compound, space group, functional, result
cubic TiFeCo2, No. 225, r2SCAN meta-GGA, nearest-neighbour Fe–Co distance 2.52 Å; nearest-neighbour Ti–Co distance 2.52 Å
KLiCdS2, C2/m, r2SCAN+rVV10, nearest-neighbour Li–S distance 2.43 Å; nearest-neighbour Cd–S distance 2.51 Å; nearest-neighbour K–S distance 3.10 Å